At the WC level, ordered PtI1.25Br0.75 in P1 (remark: doubtful: it includes the strain energy of another functional's geometry) shows an enthalpy of mixing ΔH_mix from the P21/c end members PtI2 and PtBr2 of 5.069 meV/atom.